Simulation summary

[r2SCAN meta-GGA] PdK₂H₄ (space group I4/mmm, #139): magnetic moment = 0.00 μB/atom
[r2SCAN+rVV10] MoSbO₅ (space group C2/c, #15): density = 5.64 g/cm³, energy above competing phases = 47 meV/atom, cohesive energy = 5.11 eV/atom
[r2SCAN meta-GGA] AlBeLa₂GeSi (space group P6₃mc, #186): formation energy = -0.71 eV/atom
[r2SCAN+U+rVV10] AlWO2Cl4 (space group C2/m): largest atomic moment = 0.37 μB, magnetisation = 0.00 T, lead of parallel spins over the best other order = -70 meV per magnetic atom
[r2SCAN+U] V₂ZrO₄ (space group P4₁22, #91): bulk modulus = 135 GPa
[r2SCAN+U] Co₂GeO₅ (space group P2₁/c, #14): calculated band gap = 1.89 eV
[r2SCAN meta-GGA] AuMgAs (space group Pnma, #62): magnetic moment = 0.00 μB/atom
[r2SCAN meta-GGA] GeIr₂O₆ (space group P4₂/mnm, #136): formation energy = -1.19 eV/atom
[PBE0] SrSiF₆ (strontium hexafluorosilicate) (space group R3̄, #148): calculated band gap = 10.28 eV
[r2SCAN meta-GGA] Cr5Te6 (space group P-31m), (11-22) surface: work function = 4.67 eV
[r2SCAN meta-GGA] GaCoB (space group I4/mmm, #139): density = 7.39 g/cm³, energy above competing phases = 246 meV/atom, cohesive energy = 4.55 eV/atom, states at Fermi level = 0.34 per eV per atom
[r2SCAN+U] SnFeCdCuO₅ (space group Pmn2₁, #31): magnetic moment = 0.00 μB/atom
[r2SCAN+rVV10] MgBaO₂ (space group P3₁21, #152): density = 4.79 g/cm³, energy above competing phases = 68 meV/atom, cohesive energy = 5.30 eV/atom
[r2SCAN meta-GGA] Bi₂InCdBa (0001) surface (space group R3̄m, #166): surface energy = 0.37 J/m2
[r2SCAN meta-GGA] MnFe3B4 (space group Pm): shear modulus = 169 GPa, Young's modulus = 402 GPa
[HSE06 hybrid DFT] ThCu₂O₄ (space group I4₁/a, #88): calculated least direct gap = 3.40 eV, calculated band gap with spin-orbit coupling = 3.36 eV
[r2SCAN meta-GGA] Cu2ZnGe2 (space group P63/mmc): density = 7.18 g/cm³, energy above competing phases = 154 meV/atom, cohesive energy = 3.30 eV/atom, states at Fermi level = 0.23 per eV per atom
[r2SCAN+rVV10] BiCs₃Te₃ (110) surface (space group P2₁3, #198): surface energy = 0.23 J/m2
[r2SCAN meta-GGA] In₂CuGeO₆ (space group Pbcm, #57): formation energy = -1.61 eV/atom
[r2SCAN meta-GGA] CuIn2Ge2N5 (space group Pna21): formation energy = -0.05 eV/atom
[r2SCAN meta-GGA] wurtzite-derived orthorhombic zinc tin nitride (space group Pna2₁, #33): shear modulus = 70 GPa, Young's modulus = 182 GPa
[r2SCAN meta-GGA] In₄YN₅ (space group P3m1, #156): magnetic moment = 0.01 μB/atom
[r2SCAN+U] MoFe₂O₆ (space group P2₁/c, #14): gain of a spin spiral over the lowest collinear order = 5.3 meV per magnetic atom, twist of the spin spiral = 235 ° per nm, period of the spin spiral = 15 Å, angle from collinear of the spiral's nearest spins that turn = 48 °
[r2SCAN+rVV10] WTaCuO₇ (space group P1̄, #2): largest atomic moment = 0.98 μB, magnetisation = 0.00 T, lead of parallel spins over the best other order = -74 meV per magnetic atom